rhombohedral Sr₃Sn₂GeF₁₈ [No. 155] by LDA -> computed band gap 5.31 eV